Computed values

- Nb2MoReSe8 (space group P3m1, No. 156), (0001) in-plane biaxial strain of -1%: GFN1-xTB (tight binding) (remark: doubtful: it relaxed to a cell whose proportions differ from the given one's by over 8%) D(E) averaged from about 0.4 eV below to about 0.4 eV above E_F 0.745 states/eV per atom, strain-induced change in total energy 1.277 meV atom⁻¹, mean in-plane stress σ_∥ (positive = tensile) -1.167 GPa
- MgY2 (space group I4/mmm, No. 139), (100) in-plane biaxial strain of +1.5%: r²SCAN D(E) averaged from about 0.2 eV below to about 0.2 eV above E_F 1.340 states/eV per atom, average v_F 2.178 10⁵ m/s, strain-induced change in total energy 2.717 meV atom⁻¹, mean in-plane stress σ_∥ (positive = tensile) 0.917 GPa
- Zn2SnGeAs4 (space group Aem2, No. 39): PET-OMat-S (machine-learned potential) Hill-averaged shear modulus G_H 29.56 GPa, aggregate Young's modulus Y (VRH) 74.74 GPa, highest Γ-point phonon frequency of the simulation cell 253.9 cm^-1, energy difference ΔE with respect to the I-4 ordered configuration 22.85 meV atom⁻¹, Poisson's ratio from the Hill-averaged bulk and shear moduli 0.264, isotropic aggregate V_P 4.231 km s⁻¹
- Pt7Ni4 (space group P-1, No. 2), (010) in-plane biaxial strain of +1%: GGA-PBEsol magnetization M 0.4 μB per atom